Relaxed structures from a DFT study of interstitial Cu in MgZn3Se4 (P-43m)

They can include metastable forms and reference structures, such as a clean host or a free molecule. Learned potentials proposed many of the starting structures, and made any amorphous part.

A periodic cell (CuMg6Se24Zn18, charge +1), relaxed in r2SCAN:
49
Lattice="-5.7376 -5.7376 5.7376 -5.7376 5.7376 5.7376 -5.7376 0 -11.4751" pbc="T T T"
Se -7.235 -1.465 -9.969
Zn -8.629 0.014 -8.58
Se -10.022 -1.451 -7.184
Se -7.211 1.477 -7.188
Zn -8.611 -2.805 -5.717
Mg -11.473 0.029 -5.721
Mg -5.74 0.027 -5.709
Zn -8.608 2.842 -5.718
Se -7.194 -1.454 -4.252
Se -10.03 -4.249 -4.247
Se -10.001 1.478 -4.242
Zn -8.581 0.014 -2.857
Zn -11.414 2.945 -2.899
Zn -5.727 -2.852 -2.848
Zn -11.543 -2.786 -2.789
Zn -2.885 0.017 -2.841
Zn -5.653 2.835 -2.794
Se -7.199 -4.243 -1.458
Se -9.978 -1.461 -1.464
Se -7.203 1.502 -1.459
Se -15.755 -1.431 -1.428
Se -4.279 -1.443 -1.441
Se -12.93 1.479 -1.441
Se -10.004 4.295 -1.43
Zn -8.58 -2.853 0.023
Mg -11.381 0.026 0.022
Mg -5.734 0.037 0.022
Mg -0.093 0.029 0.024
Zn -8.584 2.893 0.027
Cu -14.335 0.043 0.057
Se -9.995 -4.25 1.472
Se -12.921 -1.448 1.47
Se -7.196 -1.441 1.48
Se -9.978 1.508 1.498
Se -4.266 1.504 1.5
Se -7.207 4.315 1.489
Zn -5.804 2.848 2.844
Zn -5.746 -2.849 2.882
Zn -14.347 0.02 2.933
Zn -8.589 0.019 2.879
Se -7.228 -4.232 4.276
Se -9.998 -1.421 4.294
Se -7.212 1.49 4.301
Zn -8.616 -2.845 5.751
Mg -11.476 0.035 5.756
Zn -8.627 2.883 5.752
Se -7.21 -1.441 7.212
Se -10.014 1.494 7.23
Zn -8.613 0.022 8.584

A periodic cell (CuMg6Se24Zn18, charge +3), relaxed in r2SCAN:
49
Lattice="-5.7376 -5.7376 5.7376 -5.7376 5.7376 5.7376 -5.7376 0 -11.4751" pbc="T T T"
Se -7.209 1.484 -7.22
Zn -8.715 -2.743 -5.827
Zn -8.618 2.861 -5.758
Mg -5.726 0.045 -5.738
Se -9.941 -4.278 -4.286
Se -12.93 -1.463 -4.26
Se -7.184 -1.467 -4.286
Se -10.004 1.489 -4.266
Se -12.937 4.245 -4.231
Zn -11.478 -2.899 -2.892
Zn -8.59 0.017 -2.902
Zn -2.842 0.006 -2.869
Zn -5.72 2.862 -2.85
Zn -5.644 -2.744 -2.767
Zn -14.359 -0.061 -2.843
Zn -11.476 2.838 -2.842
Se -9.912 -1.549 -1.568
Se -7.232 1.493 -1.488
Se -4.218 -1.404 -1.397
Se -12.955 1.457 -1.354
Se -10.043 4.249 -1.433
Mg -11.35 -0.174 -0.127
Zn -8.59 -2.9 -0.007
Mg -5.764 0.038 0.013
Zn -8.629 2.848 0.005
Se -7.218 -1.471 1.446
Se -12.918 -1.438 1.44
Cu -12.915 1.503 1.444
Se -9.987 -4.252 1.487
Se -10.122 1.461 1.466
Se -4.256 1.488 1.473
Se -7.236 4.256 1.463
Zn -5.76 -2.884 2.858
Zn -14.392 -0.132 2.922
Zn -8.64 -0.064 2.865
Zn -2.856 0.003 2.851
Zn -5.744 2.843 2.855
Se -4.335 -1.395 4.224
Se -12.916 1.455 4.209
Se -7.265 1.482 4.214
Se -7.19 -4.257 4.287
Se -10.008 -1.478 4.288
Se -4.292 4.25 4.266
Zn -8.599 -2.884 5.74
Mg -5.783 0.049 5.735
Mg -5.747 5.69 5.735
Mg -11.448 -0.033 5.769
Zn -8.589 2.838 5.763
Se -9.988 1.473 7.245

A periodic cell (CuMg6Se24Zn18, charge -1), relaxed in r2SCAN:
49
Lattice="-5.7376 -5.7376 5.7376 -5.7376 5.7376 5.7376 -5.7376 0 -11.4751" pbc="T T T"
Se -9.906 -1.566 -7.202
Se -7.225 1.433 -7.239
Zn -8.36 -3.058 -5.855
Zn -8.599 2.783 -5.765
Mg -11.397 -0.081 -5.749
Mg -5.768 0.03 -5.708
Se -10.015 1.458 -4.297
Se -10.155 -4.24 -4.155
Se -7.276 -1.269 -4.174
Cu -7.698 -3.86 -3.766
Zn -11.462 2.893 -2.989
Zn -2.833 -0.044 -2.894
Zn -5.719 2.77 -2.888
Zn -11.498 -2.767 -2.754
Zn -8.715 0.05 -2.734
Se -12.894 1.376 -1.801
Se -15.7 -1.466 -1.494
Se -4.257 -1.517 -1.534
Se -7.322 -4.224 -1.362
Se -7.173 1.469 -1.425
Se -10.061 4.212 -1.42
Se -10.184 -1.302 -1.292
Zn -8.711 -2.752 0.014
Mg -17.163 0.029 -0.029
Mg -5.709 -0.049 -0.028
Zn -8.521 2.888 0.006
Mg -11.888 0.458 0.383
Se -4.253 1.436 1.442
Se -9.964 -4.3 1.471
Se -12.955 -1.637 1.475
Se -7.131 -1.512 1.472
Se -9.745 1.409 1.465
Se -7.125 4.282 1.457
Zn -11.359 2.786 2.68
Zn -5.664 -2.905 2.847
Zn -2.856 -0.049 2.839
Zn -14.381 -0.185 2.855
Zn -8.47 -0.066 2.896
Zn -5.692 2.854 2.859
Se -7.176 -4.294 4.218
Se -9.99 -1.495 4.227
Se -7.11 1.437 4.286
Mg -11.476 0.009 5.647
Zn -8.594 -2.919 5.683
Zn -8.56 2.862 5.67
Se -7.203 -1.529 7.126
Se -10.001 1.466 7.099
Se -7.195 4.294 7.12
Zn -8.634 -0.062 8.432

A periodic cell (CuMg6Se24Zn18, atomic moments summing to 0.5 μB), relaxed in r2SCAN:
49
Lattice="-5.7376 -5.7376 5.7376 -5.7376 5.7376 5.7376 -5.7376 0 -11.4751" pbc="T T T"
Se -7.201 1.427 -7.236
Zn -8.575 -2.91 -5.895
Zn -8.601 2.782 -5.765
Mg -11.458 -0.026 -5.744
Mg -5.736 -0.001 -5.742
Se -10.013 1.442 -4.278
Se -10.08 -4.24 -4.227
Se -7.244 -1.396 -4.232
Cu -7.661 -3.823 -3.816
Zn -2.82 -0.02 -2.894
Zn -5.711 2.779 -2.878
Zn -11.464 2.868 -2.938
Zn -11.497 -2.809 -2.806
Zn -8.681 0.006 -2.789
Se -12.938 1.439 -1.626
Se -15.705 -1.488 -1.484
Se -4.23 -1.46 -1.469
Se -7.193 1.441 -1.455
Se -7.256 -4.236 -1.4
Se -10.024 4.219 -1.444
Se -10.134 -1.363 -1.35
Zn -8.681 -2.805 0.016
Mg -5.727 -0.017 0.001
Zn -8.536 2.859 0.003
Mg -11.673 0.193 0.194
Se -4.25 1.456 1.443
Se -9.977 -4.313 1.46
Se -12.94 -1.614 1.465
Se -7.177 -1.493 1.458
Se -9.868 1.447 1.479
Se -7.148 4.276 1.45
Zn -5.712 -2.903 2.828
Zn -2.85 -0.019 2.823
Zn -11.328 2.85 2.848
Zn -14.341 -0.163 2.861
Zn -8.526 -0.041 2.886
Zn -5.702 2.857 2.85
Se -7.174 -4.284 4.239
Se -9.99 -1.5 4.232
Se -4.264 -1.475 4.228
Se -7.154 1.463 4.266
Zn -8.59 -2.902 5.699
Mg -11.446 -0.014 5.682
Zn -8.565 2.854 5.712
Se -9.996 1.461 7.147
Se -7.2 -1.5 7.16
Se -7.181 4.282 7.156
Zn -8.616 -0.045 8.514
Mg -11.437 -0.006 11.434

A periodic cell (CuMg6Se24Zn18, charge +2, atomic moments summing to 0.7 μB), relaxed in r2SCAN with forces of up to 0.11 eV/Å left:
49
Lattice="-5.7376 -5.7376 5.7376 -5.7376 5.7376 5.7376 -5.7376 0 -11.4751" pbc="T T T"
Se -7.245 -1.478 -9.944
Se -7.206 1.469 -7.195
Zn -8.604 -2.768 -5.72
Mg -11.484 0.019 -5.722
Mg -5.734 0.02 -5.711
Zn -8.612 2.781 -5.714
Se -10.025 -4.252 -4.269
Se -12.951 -1.45 -4.256
Se -7.185 -1.453 -4.245
Se -10.011 1.465 -4.232
Zn -8.573 0.007 -2.86
Zn -11.393 2.958 -2.905
Zn -11.551 -2.785 -2.787
Zn -5.704 -2.843 -2.844
Zn -2.892 0.03 -2.842
Zn -5.617 2.813 -2.776
Se -7.189 -4.236 -1.47
Se -9.97 -1.472 -1.481
Se -7.209 1.518 -1.473
Se -15.748 -1.437 -1.407
Se -4.272 -1.432 -1.443
Se -12.934 1.479 -1.426
Se -9.993 4.292 -1.433
Zn -8.574 -2.848 0.01
Cu -14.339 0.036 0.046
Mg -11.332 0.023 0.016
Mg -5.738 0.04 0.02
Mg -0.137 0.016 0.031
Zn -8.575 2.903 0.027
Se -12.945 -1.435 1.448
Se -9.99 -4.238 1.458
Se -7.201 -1.441 1.478
Se -9.963 1.517 1.5
Se -4.27 1.511 1.504
Se -7.206 4.319 1.502
Zn -5.838 2.816 2.828
Zn -5.769 -2.844 2.887
Zn -8.572 0.027 2.874
Zn -2.9 0.019 2.895
Zn -14.334 0.018 2.953
Se -7.247 -4.224 4.284
Se -4.289 -1.451 4.284
Se -9.998 -1.409 4.277
Se -7.222 1.497 4.317
Zn -8.632 -2.834 5.757
Mg -11.475 0.035 5.761
Zn -8.639 2.893 5.761
Se -10.02 1.5 7.247
Zn -8.614 0.014 8.566

A periodic cell (CuMg6Se24Zn18, charge +1), relaxed in r2SCAN with forces of up to 0.11 eV/Å left:
49
Lattice="-5.7376 -5.7376 5.7376 -5.7376 5.7376 5.7376 -5.7376 0 -11.4751" pbc="T T T"
Se -7.232 1.459 -7.205
Zn -8.615 -2.87 -5.817
Mg -5.697 0.049 -5.78
Zn -8.623 2.87 -5.745
Se -10.03 -4.289 -4.288
Se -7.188 -1.452 -4.291
Se -10.018 1.476 -4.278
Zn -11.564 -2.872 -2.879
Cu -8.586 -2.892 -2.864
Zn -2.861 -0.008 -2.864
Zn -8.607 0.07 -2.871
Zn -11.482 2.869 -2.882
Zn -5.735 2.868 -2.855
Se -10.031 -1.456 -1.457
Se -4.264 -1.458 -1.453
Se -12.941 1.461 -1.488
Se -7.201 1.475 -1.46
Se -10.015 4.252 -1.46
Se -7.179 -4.302 -1.441
Mg -11.512 0.044 0.039
Mg -5.731 0.011 0.006
Zn -8.596 2.868 0.008
Zn -8.6 -2.871 0.072
Se -10.01 -4.274 1.487
Se -12.936 -1.488 1.458
Se -7.194 -1.457 1.471
Se -1.475 -1.47 1.471
Se -9.99 1.463 1.469
Se -4.271 1.473 1.471
Se -7.21 4.265 1.477
Zn -5.742 -2.875 2.868
Zn -14.343 -0.08 2.866
Zn -8.597 -0.006 2.879
Zn -2.883 -0.008 2.853
Zn -11.404 2.866 2.88
Zn -5.74 2.857 2.87
Se -7.215 -4.258 4.262
Se -10.003 -1.469 4.265
Se -4.288 -1.456 4.263
Se -7.21 1.472 4.266
Zn -8.618 -2.879 5.736
Mg -5.749 0.011 5.732
Zn -8.6 2.861 5.735
Mg -5.789 5.696 5.686
Mg -11.418 -0.049 5.798
Se -7.22 -1.458 7.188
Se -10 1.484 7.213
Zn -8.618 -0.005 8.599
Se -10.007 -1.469 9.999

A periodic cell (CuMg6Se24Zn18, charge +1), relaxed in r2SCAN with forces of up to 0.19 eV/Å left:
49
Lattice="-5.7376 -5.7376 5.7376 -5.7376 5.7376 5.7376 -5.7376 0 -11.4751" pbc="T T T"
Mg -5.739 -0.005 -11.456
Se -7.206 -1.467 -9.985
Zn -8.604 -0.011 -8.59
Se -10.011 -1.457 -7.185
Se -7.227 1.456 -7.166
Se -10.008 4.27 -7.187
Zn -8.628 -2.864 -5.724
Mg -11.474 0.002 -5.709
Mg -5.741 -0.005 -5.716
Zn -8.624 2.874 -5.719
Se -12.955 -1.464 -4.255
Se -7.216 -1.475 -4.256
Se -10.013 -4.264 -4.245
Se -10.016 1.48 -4.246
Zn -11.582 -2.957 -2.915
Zn -8.624 -0.002 -2.897
Zn -2.848 -0.009 -2.862
Zn -11.486 2.868 -2.851
Zn -5.805 -2.821 -2.793
Zn -14.348 -0.011 -2.844
Se -10.045 -1.47 -1.462
Se -4.24 -1.492 -1.473
Se -12.971 1.487 -1.458
Se -10.018 4.27 -1.452
Se -7.218 -4.278 -1.446
Se -7.21 1.442 -1.428
Zn -8.621 -2.914 0.026
Mg -11.581 0.008 0.027
Mg -5.648 -0.006 0.014
Zn -8.601 2.933 0.012
Cu -8.742 -0.139 0.113
Se -10.009 -4.284 1.495
Se -12.966 -1.49 1.517
Se -7.163 -1.478 1.491
Se -10.013 1.47 1.48
Se -4.248 1.476 1.496
Se -7.187 4.271 1.484
Zn -11.446 -2.858 2.863
Zn -14.364 -0.006 2.889
Zn -8.581 -0.005 2.949
Zn -5.723 2.865 2.885
Zn -5.663 -2.949 2.953
Se -7.212 -4.272 4.287
Se -10.004 -1.475 4.284
Se -7.189 1.475 4.289
Zn -8.604 -2.873 5.756
Mg -11.465 0.005 5.755
Zn -8.585 2.865 5.761
Se -9.989 1.463 7.214

A periodic cell (CuMg6Se24Zn18, atomic moments summing to 0.5 μB), relaxed in r2SCAN:
49
Lattice="-5.7376 -5.7376 5.7376 -5.7376 5.7376 5.7376 -5.7376 0 -11.4751" pbc="T T T"
Se -7.241 1.463 -7.21
Zn -8.617 -2.854 -5.884
Mg -5.723 0.037 -5.755
Zn -8.592 2.956 -5.769
Mg -11.257 -0.181 -5.548
Se -9.974 -4.354 -4.258
Se -7.096 -1.495 -4.253
Se -9.99 1.616 -4.278
Cu -9.495 -1.941 -3.771
Zn -11.61 -2.864 -2.897
Zn -2.845 -0.031 -2.86
Zn -8.599 0.152 -2.891
Zn -11.475 2.942 -2.862
Se -7.194 -4.276 -1.474
Se -12.924 1.468 -1.51
Se -7.169 1.486 -1.459
Se -10.003 -1.492 -1.393
Se -4.206 -1.506 -1.443
Se -9.984 4.268 -1.42
Zn -8.582 -2.904 0.034
Mg -5.715 -0.039 -0.025
Mg -11.457 0.06 0.012
Zn -8.581 2.864 0.033
Se -12.885 -1.459 1.449
Se -1.464 -1.45 1.449
Se -4.298 1.477 1.43
Se -9.985 -4.3 1.486
Se -7.199 -1.465 1.452
Se -9.934 1.436 1.497
Se -7.174 4.244 1.494
Zn -11.446 -2.872 2.846
Zn -5.755 -2.892 2.809
Zn -2.878 0.028 2.786
Zn -14.304 -0.063 2.889
Zn -8.521 0.001 2.924
Zn -11.391 2.825 2.896
Zn -5.745 2.812 2.908
Se -4.264 -1.465 4.129
Se -10.017 -1.451 4.239
Se -7.206 -4.257 4.253
Se -7.075 1.356 4.372
Zn -8.661 -2.873 5.688
Mg -11.479 -0.017 5.736
Zn -8.524 2.807 5.72
Se -7.312 -1.469 7.177
Se -10.01 1.475 7.164
Zn -8.649 0.021 8.576
Se -10.018 -1.445 9.978
Mg -11.486 0 11.445

A periodic cell (CuMg6Se24Zn18, atomic moments summing to 0.6 μB), relaxed in r2SCAN with forces of up to 0.14 eV/Å left:
49
Lattice="-5.7376 -5.7376 5.7376 -5.7376 5.7376 5.7376 -5.7376 0 -11.4751" pbc="T T T"
Zn -8.597 0.01 -8.602
Se -7.202 1.473 -7.207
Se -10.032 4.25 -7.162
Zn -8.618 -2.855 -5.734
Mg -5.737 0.02 -5.729
Zn -8.616 2.841 -5.731
Se -10.026 -4.266 -4.291
Se -12.914 -1.483 -4.268
Se -7.222 -1.442 -4.264
Se -10.026 1.471 -4.262
Zn -2.797 0.111 -2.954
Zn -11.456 -2.876 -2.86
Zn -8.625 0.014 -2.868
Zn -11.511 2.856 -2.872
Zn -5.763 -2.82 -2.844
Zn -14.284 -0.089 -2.781
Se -7.251 -4.314 -1.513
Se -10.007 -1.444 -1.459
Se -4.235 -1.351 -1.525
Se -7.22 1.487 -1.477
Se -10.052 4.253 -1.462
Se -12.943 1.471 -1.432
Zn -8.568 -2.828 -0.03
Cu -5.678 -2.836 0.018
Mg -11.465 0.019 0.031
Mg -0.038 0.015 -0.007
Mg -5.733 0.061 -0.004
Zn -8.619 2.879 -0.008
Se -10 -4.209 1.428
Se -12.94 -1.487 1.444
Se -1.495 -1.463 1.465
Se -7.238 -1.368 1.5
Se -10.038 1.532 1.488
Se -4.262 1.491 1.481
Se -7.2 4.269 1.452
Zn -5.715 -2.828 2.836
Zn -14.413 -0.074 2.805
Zn -11.479 -2.862 2.866
Zn -8.676 0.089 2.933
Zn -5.741 2.881 2.872
Se -7.182 -4.205 4.253
Se -10.024 -1.468 4.283
Se -4.271 -1.443 4.268
Se -7.22 1.518 4.299
Zn -8.606 -2.852 5.744
Mg -11.481 0.005 5.737
Mg -5.752 0.017 5.735
Zn -8.669 2.887 5.738
Se -9.97 1.394 7.264

A periodic cell (CuMg6Se24Zn18, charge +2, atomic moments summing to 0.7 μB), relaxed in r2SCAN with forces of up to 0.15 eV/Å left:
49
Lattice="-5.7376 -5.7376 5.7376 -5.7376 5.7376 5.7376 -5.7376 0 -11.4751" pbc="T T T"
Se -10.005 -1.499 -7.18
Se -7.251 1.445 -7.193
Se -9.999 4.27 -7.187
Zn -8.634 -2.915 -5.719
Mg -5.874 -0.045 -5.708
Zn -8.629 2.839 -5.719
Mg -11.484 5.715 -5.716
Se -10.011 1.43 -4.253
Se -4.278 1.395 -4.283
Se -10.023 -4.3 -4.228
Se -12.933 -1.495 -4.249
Se -7.256 -1.539 -4.197
Se -12.943 4.253 -4.247
Zn -14.319 -0.034 -2.862
Zn -11.582 2.735 -2.944
Zn -11.508 -2.91 -2.84
Zn -8.649 -0.043 -2.824
Zn -2.879 -0.002 -2.764
Zn -5.766 2.859 -2.84
Se -7.206 1.427 -1.464
Se -7.203 -4.298 -1.423
Se -10.038 -1.509 -1.442
Se -4.265 -1.487 -1.422
Se -12.959 1.437 -1.435
Se -10.06 4.222 -1.44
Cu -8.508 5.561 -0.2
Zn -8.63 -2.828 0.037
Mg -11.487 -0.025 0.012
Mg -5.755 -0.027 0.036
Zn -8.567 2.752 0.045
Se -12.943 -1.511 1.476
Se -7.199 -1.507 1.493
Se -10 1.422 1.498
Se -4.25 1.441 1.457
Se -7.218 4.295 1.452
Zn -14.346 -0.048 2.799
Zn -11.365 2.929 2.815
Zn -5.713 -2.893 2.89
Zn -8.569 -0.044 2.884
Zn -2.892 -0.042 2.892
Zn -5.584 2.747 2.977
Se -9.974 -1.524 4.245
Se -7.189 -4.277 4.289
Se -7.207 1.478 4.259
Mg -5.749 -0.03 5.739
Zn -8.576 -2.882 5.756
Mg -11.311 -0.022 5.754
Zn -8.579 2.852 5.76
Se -9.961 1.471 7.243

A periodic cell (CuMg6Se24Zn18, charge +2, atomic moments summing to 0.7 μB), relaxed in r2SCAN with forces of up to 0.18 eV/Å left:
49
Lattice="-5.7376 -5.7376 5.7376 -5.7376 5.7376 5.7376 -5.7376 0 -11.4751" pbc="T T T"
Zn -8.571 -0.166 -8.58
Se -7.293 1.457 -7.287
Zn -8.667 -2.91 -5.778
Mg -5.815 -0.002 -5.798
Zn -8.663 2.84 -5.782
Se -10.064 -4.287 -4.308
Se -7.235 -1.511 -4.327
Se -4.333 1.435 -4.313
Se -10.026 1.457 -4.279
Zn -8.728 -0.159 -3.004
Zn -5.811 2.849 -3.017
Zn -11.52 -2.9 -2.912
Zn -2.939 -0.013 -2.905
Zn -11.53 2.835 -2.895
Se -7.282 -4.284 -1.521
Se -10.069 -1.5 -1.497
Se -4.302 -1.522 -1.535
Se -13.001 1.451 -1.511
Se -7.271 1.46 -1.468
Se -10.081 4.268 -1.521
Cu -5.417 2.547 -0.413
Mg -11.533 -0.011 -0.052
Zn -8.683 -2.92 -0.05
Mg -5.813 -0.203 -0.035
Zn -8.739 2.908 -0.016
Se -13.011 -1.474 1.42
Se -10.07 1.448 1.425
Se -4.37 1.448 1.428
Se -7.256 4.256 1.422
Se -7.296 -1.549 1.456
Zn -8.548 0.081 2.724
Zn -5.779 -2.907 2.845
Zn -14.417 -0.016 2.827
Zn -11.537 2.824 2.833
Zn -5.82 2.882 2.89
Se -7.255 -4.307 4.221
Se -4.337 -1.498 4.242
Se -10.054 -1.413 4.222
Se -7.249 1.443 4.25
Se -4.31 4.247 4.231
Zn -8.532 -2.909 5.722
Mg -5.769 -0.009 5.716
Mg -11.554 0.063 5.731
Zn -8.665 2.831 5.7
Mg -5.777 5.717 5.696
Se -7.24 4.223 7.141
Se -7.251 -1.476 7.176
Se -10.041 1.46 7.192
Zn -8.655 -0.025 8.58

A periodic cell (CuMg6Se24Zn18, charge +1), relaxed in r2SCAN with forces of up to 0.11 eV/Å left:
49
Lattice="-5.7376 -5.7376 5.7376 -5.7376 5.7376 5.7376 -5.7376 0 -11.4751" pbc="T T T"
Se -7.207 1.472 -7.272
Zn -8.627 2.867 -5.857
Zn -8.623 -2.859 -5.797
Mg -5.777 0.053 -5.748
Se -10.054 1.435 -4.36
Se -10.016 -4.252 -4.326
Se -7.202 -1.477 -4.329
Zn -11.481 -2.86 -2.929
Zn -8.61 -0.066 -2.925
Zn -2.856 0.005 -2.906
Cu -8.645 2.808 -2.933
Zn -11.563 2.867 -2.925
Se -7.201 -4.254 -1.507
Se -10.015 -1.476 -1.51
Se -4.267 -1.463 -1.525
Se -12.97 1.463 -1.514
Se -7.183 1.458 -1.498
Se -10.029 4.29 -1.504
Mg -11.451 0.036 -0.085
Zn -8.596 -2.859 -0.041
Mg -5.693 -0.042 0
Zn -8.608 2.871 0.027
Se -9.99 -4.266 1.417
Se -12.942 -1.457 1.409
Se -7.213 -1.463 1.429
Se -1.484 -1.453 1.407
Se -10.022 1.468 1.431
Se -4.271 1.486 1.424
Se -7.199 4.289 1.422
Zn -11.402 -2.858 2.827
Zn -5.742 -2.872 2.82
Zn -8.604 0.008 2.822
Zn -2.885 0.003 2.813
Zn -14.345 0.078 2.822
Zn -11.477 2.877 2.832
Zn -5.741 2.876 2.816
Se -7.21 -4.257 4.218
Se -4.272 -1.463 4.212
Se -10 -1.447 4.234
Se -7.221 1.493 4.208
Mg -5.82 -0.055 5.621
Mg -5.751 -5.717 5.692
Zn -8.607 -2.873 5.687
Mg -11.47 0.017 5.694
Zn -8.62 2.869 5.687
Se -7.223 -1.469 7.166
Se -10.012 1.48 7.159
Zn -8.629 0.001 8.545
Se -10.027 -1.449 9.957

A periodic cell (CuMg6Se24Zn18, charge +1), relaxed in r2SCAN with forces of up to 0.15 eV/Å left:
49
Lattice="-5.7376 -5.7376 5.7376 -5.7376 5.7376 5.7376 -5.7376 0 -11.4751" pbc="T T T"
Se -9.981 -1.489 -7.216
Se -7.177 1.444 -7.219
Zn -8.564 -2.835 -5.751
Mg -11.438 -0.015 -5.746
Mg -5.7 -0.008 -5.743
Zn -8.572 2.805 -5.748
Se -10.003 -4.281 -4.26
Se -7.153 -1.491 -4.282
Se -9.966 1.444 -4.271
Se -12.95 4.247 -4.257
Zn -8.537 -0.021 -2.89
Zn -2.859 -0.007 -2.875
Zn -11.37 2.938 -2.945
Zn -11.527 -2.807 -2.815
Se -15.724 -1.472 -1.457
Se -9.936 -1.504 -1.501
Se -4.242 -1.474 -1.479
Se -12.856 1.459 -1.488
Se -7.168 1.469 -1.491
Se -9.964 4.259 -1.463
Cu -14.379 0.134 -0.079
Zn -8.54 -2.899 -0.009
Mg -11.334 -0.021 -0.008
Mg -5.703 -0.002 -0.014
Mg -0.071 -0.006 0.001
Zn -8.558 2.851 -0.006
Se -9.969 -4.272 1.441
Se -12.91 -1.46 1.434
Se -7.168 -1.473 1.451
Se -9.941 1.468 1.474
Se -4.25 1.475 1.472
Se -7.187 4.281 1.457
Zn -5.792 2.816 2.809
Zn -11.391 -2.914 2.886
Zn -5.726 -2.876 2.858
Zn -14.305 -0.009 2.912
Zn -8.554 -0.017 2.86
Zn -2.868 -0.007 2.866
Zn -11.427 2.85 2.861
Se -7.205 -4.262 4.252
Se -9.975 -1.464 4.252
Se -12.889 1.454 4.254
Se -7.177 1.458 4.28
Zn -8.603 -2.877 5.721
Mg -11.433 -0.009 5.734
Zn -8.597 2.858 5.719
Se -7.193 -1.474 7.187
Se -9.983 1.472 7.207
Zn -8.578 0.006 8.554

A periodic cell (CuMg6Se24Zn18, atomic moments summing to 0.6 μB), relaxed in r2SCAN with forces of up to 0.13 eV/Å left:
49
Lattice="-5.7376 -5.7376 5.7376 -5.7376 5.7376 5.7376 -5.7376 0 -11.4751" pbc="T T T"
Se -7.237 1.365 -7.274
Se -9.997 4.224 -7.212
Zn -8.612 -2.917 -5.759
Mg -5.734 -0.059 -5.752
Zn -8.557 2.84 -5.769
Mg -11.45 5.691 -5.726
Se -10.033 -4.264 -4.266
Se -7.19 -1.532 -4.298
Se -9.992 1.455 -4.32
Se -4.199 1.331 -4.237
Zn -8.54 0.027 -2.958
Zn -11.494 -2.88 -2.857
Zn -11.469 2.811 -2.886
Zn -2.78 -0.152 -2.798
Se -7.204 -4.277 -1.45
Se -9.971 -1.435 -1.516
Se -12.95 1.427 -1.489
Se -7.173 1.462 -1.513
Se -10.015 4.208 -1.471
Se -4.279 -1.548 -1.449
Cu -11.439 -2.899 0.045
Zn -8.636 -2.905 0.002
Mg -11.474 -0.006 -0.011
Mg -5.761 -0.044 -0.035
Zn -8.585 2.82 -0.02
Se -4.279 1.408 1.426
Se -7.159 4.186 1.45
Se -7.213 -1.513 1.45
Se -12.987 -1.422 1.499
Se -9.987 1.428 1.454
Zn -11.439 -2.897 2.803
Zn -5.754 -2.933 2.85
Zn -2.921 -0.131 2.78
Zn -8.598 -0.052 2.856
Zn -14.411 0.048 2.931
Zn -11.463 2.813 2.851
Zn -5.708 2.795 2.865
Se -10 -1.513 4.247
Se -7.184 -4.325 4.287
Se -4.298 -1.536 4.259
Se -7.197 1.408 4.251
Zn -8.605 -2.923 5.724
Mg -11.474 -0.048 5.716
Mg -5.734 -0.045 5.729
Zn -8.602 2.782 5.725
Se -7.219 -1.5 7.194
Se -10.015 1.411 7.196
Se -7.189 4.188 7.163
Zn -8.62 -0.045 8.597

A periodic cell (CuMg6Se24Zn18, atomic moments summing to 0.5 μB), relaxed in r2SCAN with forces of up to 0.11 eV/Å left:
49
Lattice="-5.7376 -5.7376 5.7376 -5.7376 5.7376 5.7376 -5.7376 0 -11.4751" pbc="T T T"
Se -7.214 1.399 -7.262
Zn -8.586 -2.774 -5.751
Mg -5.715 0.019 -5.738
Zn -8.565 2.933 -5.639
Se -9.94 -4.277 -4.317
Se -7.18 -1.435 -4.274
Se -9.997 1.497 -4.277
Zn -11.306 -2.887 -2.886
Zn -8.557 0.033 -2.886
Zn -2.885 -0.01 -2.909
Zn -14.329 0.175 -2.863
Zn -11.44 2.977 -2.92
Zn -5.706 2.859 -2.821
Cu -13.401 -1.902 -2.001
Se -7.162 -4.242 -1.452
Se -9.885 -1.466 -1.491
Se -4.285 -1.48 -1.527
Se -7.2 1.478 -1.457
Se -12.922 1.643 -1.508
Se -9.991 4.313 -1.479
Mg -11.682 -0.181 -0.219
Zn -8.546 -2.847 0.015
Mg -5.736 -0.019 -0.028
Zn -8.678 2.823 -0.015
Se -10.12 1.369 1.338
Se -4.273 1.465 1.435
Se -7.263 4.243 1.423
Se -9.997 -4.233 1.454
Se -7.196 -1.44 1.484
Se -12.924 -1.458 1.598
Zn -8.681 0.019 2.802
Zn -2.9 -0.05 2.818
Zn -11.453 2.823 2.796
Zn -5.81 2.832 2.804
Zn -5.76 -2.86 2.868
Zn -14.302 0.045 2.919
Se -7.217 -4.285 4.228
Se -7.257 1.454 4.219
Se -4.363 4.252 4.206
Se -9.994 -1.457 4.271
Se -4.304 -1.453 4.257
Mg -5.737 -5.705 5.715
Zn -8.611 -2.892 5.689
Mg -11.484 -0.027 5.742
Mg -5.73 0.066 5.7
Zn -8.621 2.874 5.675
Se -7.18 -1.482 7.104
Se -7.22 4.281 7.13
Se -10.026 1.499 7.177
